Simulation summary

DFT (r2SCAN) gives a Ga atom (bonded to 4 O at 1.83 to 1.88 Å) in amorphous In-Ga-Zn oxide (In:Ga:Zn = 2:2:1) (defect-free, quenched sample 6) (remark: such values missed their lab check; a learned potential made the glass) a quadrupole coupling C_Q of ⁷¹Ga of -12.8 MHz and a field-gradient asymmetry η of 0.50.
transition-state theory on optB88-vdW//r²SCAN+rVV10 gives the reaction MoOCl4 → MoOCl3* + Cl* at a full inhibitor layer of butanethiol (bound by BuSH → C4H9S* + ½ H2; 5.9 per nm²), less one molecule per cell, on bare Mo(110) slab (1.54 nm² cell, gas at 10 Pa) (remark: not checked against measurements; an unconfirmed saddle; its electronic state is in doubt; the inhibitors move aside, over an unknown barrier; the product can fall back, so it assumes a further step that takes 1 s; with estimated vibrations) a log10 of the net rate per site in s⁻¹, ignoring competing reactions (250 °C) of 0.9, a log10 of the net rate per site in s⁻¹, ignoring competing reactions (400 °C) of 0.7 and a log10 of the net rate per site in s⁻¹, ignoring competing reactions (550 °C) of 0.6.
PBE0-D3(BJ) gives the gas-phase reaction TiCl3(OEt) → TiCl3(OH) + C2H4 a magnitude of the transition state's imaginary frequency of 1119 cm-1, a C-H distance in the transition state (breaking bond) of 1.235 Å, a O-C distance in the transition state (breaking bond) of 2.192 Å and a O-H distance in the transition state (forming bond) of 1.559 Å.
DFT (PBEsol) gives Hf₀.₅Zr₀.₅O₂ in the monoclinic P21/c phase, Al substituting on 12.5% of cation sites and F on 6.25% of anion sites (stress-free, one quasi-random Hf14Zr14Al4O60F4 cell) (remark: not checked against measurements; a more distorted form of the stress-free polar phase is lower) an energy relative to the polar Pca21 phase of -56.3 meV per formula unit.
hybrid DFT (HSE06) gives V_O + 2 H near the m-HfO₂(001)/a-SiO₂ interface (1.5 Å into the monoclinic HfO2 from interface 1) (remark: one site in one model; this method missed its lab check) an isotropic Hf-177 hyperfine coupling of the atom with the most spin (charge state -1) of -74.4 MHz.
hybrid DFT (HSE06) gives monoclinic (P21/c) ZrO2 with Y on 12.5% of the cation sites and F on 6.25% of the anion sites (stress-free, one quasi-random Zr28Y4O60F4 cell) (remark: not checked against measurements) a calculated band gap (counting any defect levels) of 5.48 eV.
scalar-relativistic r²SCAN predicts that the calcium–arsenic neutral-atom pair in isolation (lowest electronic state found, classical scattering by the repulsive part of the potential, As striking Ca at rest, by laboratory energy) (remark: not checked against measurements) has a nuclear stopping cross section (at 287 eV) of 509 eV Å², a nuclear stopping cross section (at 861 eV) of 899 eV Å², a nuclear stopping cross section (at 2869 eV) of 1460 eV Å² and a nuclear stopping cross section (at 8608 eV) of 2180 eV Å².
r²SCAN+rVV10 predicts that rock-salt MgO with 3 Be for Mg in 16 formula units (lowest arrangement found, stress-free, space group Cm) (remark: not checked against measurements) has a share of O in the valence band edge of 0.96, a share of O in the conduction band edge of 0.49, a share of Mg in the conduction band edge of 0.30 and a share of Be in the conduction band edge of 0.21.